First-principles data

compound & space group & functional & remark & result & experiment \\
\hline
Sr4Ag2Au5 & P2/m & r2SCAN meta-GGA & - & mean Sr Bader volume 19.4 Å³; mean Ag Bader volume 27.2 Å³; mean Au Bader volume 31.9 Å³ & - \\
Sr3AlSbO7 & I4mm & r2SCAN meta-GGA & - & shear modulus μ 77.3 GPa; Young's modulus of elasticity 191 GPa; transverse contraction ratio 0.24; theoretical density 5.52 g/cm^3; inverse volume compressibility 114 GPa; universal elastic anisotropy (AU) 0.71 & - \\
C14H14O3S & P-1 & r2SCAN+rVV10 & - & VB1–VB2 splitting 0.11 eV & - \\
La2Zn5Al & Cmcm & r2SCAN meta-GGA & - & occupation n_3p per Al atom 2.8; occupied Al 3p band center relative to the Fermi level -1.58 eV & - \\
TiI2Cl & Cmcm & r2SCAN+U+rVV10 shifted to the HSE06 gap & - & RI (long-wavelength limit) 2.22; high-frequency relative permittivity 4.93; refractive index at 589 nm 2.43; long-wavelength refractive-index anisotropy 0.229; Δn(589 nm) 0.343; absorption threshold for vertical transitions at α = 1 μm⁻¹ 2.38 eV & - \\
Ho3PON4 & I4/mcm & r2SCAN meta-GGA & - & shear modulus μ 131 GPa; Young's modulus of elasticity 321 GPa; transverse contraction ratio 0.23; theoretical density 9.49 g/cm^3; inverse volume compressibility 195 GPa; universal elastic anisotropy (AU) 0.11 & - \\
Ba2NpHfO6 & C2/m & r2SCAN meta-GGA & - & calculated smallest direct band-gap energy Eg,dir 1.76 eV; calculated energy gap including spin-orbit interaction 1.68 eV & - \\
Ta5Ga3 & I4/mcm & r2SCAN meta-GGA & - & CIELAB lightness L* 76; color coordinate a* 2; CIE b* -1; chroma in the CIE L*a*b* colour space 3 & - \\
Re3N & P-6m2 & r2SCAN meta-GGA & metallic, and in good metals electrons carry most of the heat & carrier thermal conductivity at 300 K according to the Wiedemann–Franz law 51 W/m·K; K/G 1.88; longitudinal elastic wave velocity (vl) 6.05 km s⁻¹; S-wave velocity VS 3.37 km s⁻¹; mean sound speed 3.76 km s⁻¹; T_Debye 485 K; amorphous limit of the lattice thermal conductivity 1.3 W/m·K & - \\
M-fergusonite LuNbO4 & - & r2SCAN+SOC & - & magnitude of the valence-band spin splitting 0.00 meV; k-linear spin-splitting coefficient of the valence band 0.00 eV Å; conduction band spin-splitting energy 0.00 meV; spin-splitting strength α in the conduction band 0.00 eV Å & - \\
Ca3Al2N4 & Pnnm & r2SCAN meta-GGA & - & energy above the convex hull 33 meV per atom; atomization energy per atom 4.93 eV/atom; theoretical density 3.14 g/cm^3 & Ca3Al2N4 (monoclinic, first polymorph): density 3.097 g/cm³ (single crystal, calculated from X-ray cell) \\
La6CoIrAu2 & P21/c & r2SCAN meta-GGA & - & plasma energy 1.88 eV; r.m.s. Fermi speed 1.97 ×10⁵ m/s; ρ·λ 30.0 ×10⁻¹⁶ Ω m²; smallest principal plasma frequency 1.78 eV; highest plasma frequency ωp in any direction 1.97 eV; ρλ product along the best axis 27.7 ×10⁻¹⁶ Ω m² & - \\
Mg5Zn12Ga2 & C2/m & r2SCAN meta-GGA & - & smallest zinc–zinc separation d_min 2.52 angstrom; NN Zn–Ga separation 2.63 angstrom; NN Mg–Zn separation 2.79 angstrom & - \\
Pd6Zn5As & Immm & r2SCAN meta-GGA & - & Pd 4d PDOS at EF (states/eV/Pd atom) 0.22; Zn 3d PDOS at EF (states/eV/Zn atom) 0.006; As 4s PDOS at EF (states/eV/As atom) 0.11; As 4p PDOS at EF (states/eV/As atom) 0.40 & - \\
SrRu4P12 & Im-3 & r2SCAN meta-GGA & - & mean Sr Bader volume 16.1 Å³; mean Ru Bader volume 15.3 Å³; mean P Bader volume 15.6 Å³ & - \\
Ba4Pd3Ag & Pmm2 & r2SCAN meta-GGA & - & average Bader charge of Ba 1.15 e; average Bader charge of Pd -1.22 e; average Bader charge of Ag -0.93 e & - \\
LaMnNi3Al & P-6m2 & r2SCAN meta-GGA & - & free-carrier plasma energy without interband screening 4.10 eV; lowest of the three principal unscreened plasma energies 3.17 eV; ħω of the lowest plasmon 12.52 eV; negative of the ratio of the real to the imaginary part of the permittivity at 633 nm 0.14; fraction of incident sunlight absorbed by an opaque specimen 41 %; visible light transmittance of a 10 nm film 27 % & - \\
WFe2Pt9 & P4/mmm & r2SCAN meta-GGA & - & calculated energy gap including spin-orbit interaction 0.00 eV & - \\
Sr4RhI3 & P2/c & r2SCAN+rVV10 & - & rhodium electric field gradient (Vzz) -9.54 ×10²¹ V/m²; η of the EFG at Rh 0.03 & - \\
La2PdS3 & C2/c & r2SCAN+rVV10 shifted to the HSE06 gap & - & calculated absorption edge offset above Eg 0.11 eV; absorption threshold for vertical transitions at α = 10 μm⁻¹ 2.79 eV; absorption coefficient at 589 nm from direct transitions 4.9 per μm; theoretical maximum power conversion efficiency of a 0.5 μm thick solar cell from direct absorption 24.6 % & - \\
La6Ga2Bi & Immm & r2SCAN meta-GGA & - & resistivity–mean free path product along the worst axis 62.9 ×10⁻¹⁶ Ω m²; spin polarization of the current 35 % & - \\
Ba3Pd2Zn9 & Immm & r2SCAN meta-GGA & - & E_form -0.29 eV/atom & - \\
AgTi2(PO4)3 & R-3c & r2SCAN meta-GGA & - & me* 15.00 mₑ & - \\
CeUSbN2 & I4mm & r2SCAN meta-GGA & - & N 2p PDOS at EF (states/eV/N atom) 0.003 & - \\